Crystal	Space group	System	Method	Remark	Result
NbMn8Fe3	P3m1	on the lattice of NbMn8Ru3	r2SCAN meta-GGA	doubtful	DOS near EF (about ±0.4 eV) 0.963 states/eV per atom; degree of spin polarisation around EF 13.20 %; max. atomic spin moment ms 3.067 Bohr magnetons
C8H7SbSe2	P21	-	r2SCAN+rVV10	-	electron effective mass m* 0.61 m_e